- trigonal SiP2O6F2 (P-3), (0001) biaxial strain, ε∥ = +1.5%, ε⊥ = 0: MACE-MPA-0+D3(BJ) (machine-learned potential) strain-induced change in total energy 2.198 meV/atom, mean in-plane stress (negative in compression) 1.881 GPa
- rhombohedral KScBi2O6 (R3): revPBE0 theoretical smallest direct gap 2.132 eV